Calculations on the (0001) face of Pb₂GeSiO₆ (P3̄1c) (against: CdTe) with band alignment (HSE06, as a correction to r2SCAN+rVV10) yield a HSE06 conduction band offset relative to CdTe of 2.70 eV, a HSE06 valence band offset (hole barrier) from CdTe of -0.72 eV and a HSE06 limiting barrier height for carriers from CdTe of -0.72 eV.